First-principles data

1. SrLa2SnO6 (space group R-3, no. 148), -1.5% [11-20] uniaxial strain: r2SCAN total (electronic + ionic) dielectric constant 20.1